Simulation summary

B3PW91 predicts that BaAs$_3$ (space group C2/m, no. 12) has a theoretical band gap of 1.4 eV.

r2SCAN gives Mo5Ir4Rh (space group P4/mmm) a theoretical band gap of 0.0 eV.

BLYP predicts that Pd$_6$BiAs (space group C2/m, no. 12) has a theoretical band gap of 0.0 eV.

HSE06 gives the (100) surface of Hf2TaMoSi2 (space group Pmn21) (3.5 Å film) a theoretical band gap of 0.0 eV.

r²SCAN+SOC predicts that Ti$_5$WGe$_2$Si$_2$ (space group Cmmm, no. 65) has a theoretical band gap of 0.0 eV.

PBEsol predicts that Pd$_2$P(010) surface (space group Cmc2$_1$, no. 36) (film 8.3 angstroms in thickness) has a theoretical band gap of 0.0 eV.

r²SCAN+rVV10 predicts that NbIrCo (space group P6$_3$/mmc, no. 194) has a theoretical band gap of 0.0 eV.

LDA predicts that UNi$_2$P$_2$(100) surface (space group I4/mmm, no. 139) (film 7.4 angstroms in thickness) has a theoretical band gap of 0.0 eV.

HSE06 predicts that a (110) slab of TiTaMoIr (ca. 9 Å thick, outermost iridium exchanged for nickel) has a theoretical band gap of 0.0 eV.

rMS-RPBEl gives H$_2$InPO$_5$(001) surface (space group P$\bar{1}$, no. 2) (film 13.0 angstroms in thickness) a theoretical band gap of 3.8 eV.

r2SCAN predicts that a (010) slab of W$_4$B$_3$ (ca. 8 Å thick, outermost tungsten exchanged for chromium) has a theoretical band gap of 0.0 eV.

HSEsol+SOC predicts that the (110) surface of MgZrCo2 (space group Fm-3m) (8.6 Å film) has a theoretical band gap of 0.0 eV.

r²SCAN+D3(BJ)-ATM gives Zn$_2$AlNO$_2$(100) surface (space group Cmc2$_1$, no. 36) (film 4.7 angstroms in thickness) a theoretical band gap of 2.5 eV.

HSE06 predicts that NaAgTa$_2$N$_4$ (space group I$\bar{4}$, no. 82) has a theoretical band gap of 2.4 eV.

HSE06 gives a (001) slab of NiPt (thickness ≈ 8 Å) a theoretical band gap of 0.0 eV.

GAM gives the (001) surface of ScZrGe (space group P4/nmm) (15.0 Å film) a theoretical band gap of 0.0 eV.